1. ordered Al0.25In0.75Sb0.25As0.75 [Pm]: PET-OMat-S (machine-learned potential) bulk modulus 47 GPa
2. YLu3O8 [Cm]: r2SCAN highest Gamma-point phonon wavenumber of the calculated cell 915.6 cm⁻¹, ΔE_mix vs. C2/m YO2 and C2/m LuO2 2.735 meV per atom
3. BaAu2Ge2 [I4/mmm]: mBEEF formation enthalpy -0.6 eV per atom
4. Na2H2Cl3F [Pm]: r2SCAN+D3(BJ)-ATM electron band mass 0.47 m₀
5. double perovskite Ba2ScTaO6 [Fm-3m]: r2SCAN cell volume per atom 14 Å³/atom
6. Ta2V2CN [Imm2]: r2SCAN formation enthalpy -0.7 eV per atom
7. Zr2MoC [P-6m2]: LDA (remark: doubtful: it includes the strain energy of another functional's geometry) formation enthalpy -0.2 eV per atom
8. In3GaTeSe2S [Pm]: PET-MAD-S 1.6 (machine-learned potential) G_VRH 17.52 GPa, Young's modulus E in the Hill approximation 42.83 GPa, highest Gamma-point phonon wavenumber of the calculated cell 315.8 cm⁻¹, ΔE_mix vs. Pm In3GaTeS3 and Pm In3GaTeSe3 0.485 meV per atom, Voigt-Reuss-Hill Poisson ratio ν_VRH 0.222, aggregate compressional wave velocity VP 2.970 km s⁻¹
9. Ti4PAsBiSb [P2/m]: PBEsol cell volume per atom 19 Å³/atom
10. ordered YHf0.75Zr0.25As [C2/m]: HSE06 formation enthalpy -1.1 eV per atom
11. Sr2CuAgF8 [Fmmm]: PBEsol (remark: doubtful: two programs disagree under PBEsol) largest atomic spin magnetic moment 0.708 μ_B, ΔE_mix vs. I4/mcm SrAgF4 and I4/mcm SrCuF4 -2.837 meV per atom
12. SO2Cl2 [Fdd2], at 6 GPa: vdW-DF-cx computed minimum direct band gap 3.325 eV
13. ordered As2Te2Se0.5S0.5 [P2/m]: MACE-MPA-0+D3(BJ) (machine-learned potential) cell volume per atom 26 Å³/atom
14. Cd3HgSeTe3 [R3m]: PBEsol cell volume per atom 33 Å³/atom
15. Pt3Ni2In [P4/mmm], on the lattice of Pt3Ni2Au: MS0 average DOS within approximately ±0.2 eV of the Fermi level 0.563 states/eV per atom, DOS spin polarization near EF -46.07 %, largest atomic spin magnetic moment 1.086 μ_B
16. Y4Pd3PtBi4 [P-43m]: PBEsol cell volume per atom 24 Å³/atom
17. YV2Ga2 [I4/mmm]: LDA average DOS within approximately ±0.2 eV of the Fermi level 0.993 states/eV per atom
18. GeHfO3 [R3m]: PBEsol directional harmonic mean hole mass ⟨1/mh*⟩⁻¹ 1.359 m₀, G_VRH 48.85 GPa, Young's modulus E in the Hill approximation 130.1 GPa, elastic modulus C11 253.6 GPa, elastic modulus C12 142.4 GPa
19. NbMo2Cu [Ama2]: PBEsol cell volume per atom 15 Å³/atom
20. Cs2GeP2 [Ibam]: r2SCAN electron band mass 0.88 m₀
21. SrAl2Te4 [P4/nbm], under biaxial strain of -1% in the (110) plane: mBJ computed E_gap 2.0 eV
22. GaAl6N3As4 [R3m], fixed GaAl6N3P4 cell: PBEsol computed E_gap 0.0 eV
23. TaVIr6Al4 [I4/mmm]: HSE06 wavenumber of the lowest-lying optical phonon at the Brillouin zone centre (negative if imaginary) 86.13 cm⁻¹
24. Hg4Zn2S3Se3 [P3m1], -2.25% (0001) biaxial strain, out-of-plane dimension fixed: HSE06 computed E_gap 0.4 eV